{"formula": "β-phase Si3N4(0001) at coverages of 6.0 NH2 nm⁻² and 6.0 NH nm⁻²", "case": "reaction N-H* + SiH2Me2 → N-SiHMe2* + H2 (first ligand exchange), simulation box cross-sectional area: 1.50 nm2", "xc": "r2SCAN+rVV10", "remark": "charges from the smooth valence density", "q_Bader(reacting N) at the TS [e]": -1.90, "q_Bader(reacting Si) at the TS [e]": 2.76}